Computed values

Within r2SCAN+rVV10, the band of the Si-O stretch of OH bonded to Si (the lower in wavenumber of 2 such; one mode per cell) at the reacting site after the step O-H* + SiMe3(NMe2) → O-SiMe2(NMe2)* + CH4 on amorphous SiO2 with 4.1 OH/nm² (1.5 nm² surface cell) (remark: one small patch, and a learned potential made the glass; noisy force constants; the product may have lower forms) is found to have a longitudinal interatomic force constant (Cartesian IFC) of the bond of 26.2 eV/Å².